First-principles data

orthorhombic MnCoSi (Pnma), (100) surface, 11.4 Å film by DFT (LDA) => mean density of states in a window of roughly ±0.2 eV centred on E_F 0.793 states/eV per atom, spin polarization near the Fermi level -18.89 %, largest on-site spin moment 3.697 Bohr magnetons
InYP2 (11-20) (R-3m), 6.0 Å thick by DFT-PBE => mean density of states in a window of roughly ±0.2 eV centred on E_F 0.640 states/eV per atom